DFT results

MACE-MPA-0 (machine-learned potential) predicts that BaSrHf2O6 [#65] (uniaxially strained by -1.5% along [100]) has a volume of 14.4 Å³ per atom. MACE-MPA-0 (machine-learned potential) gives VMnZn6 [#123] (-0.8% equibiaxial strain in (001)) a volume of 14.1 Å³ per atom. SevenNet-0 (machine-learned potential) predicts that Hf5P5O2 [#12] (remark: doubtful: it relaxed to a cell whose proportions differ from the given one's by over 8%) has a volume of 16.0 Å³ per atom. DFT-PBEsol gives GdY2N3 [#164] a volume of 14.5 Å³ per atom.